compound	space group	case	functional	calculated band gap [eV]
SrZrAs2O8	C2/m	at 8 GPa	HSE06	5.60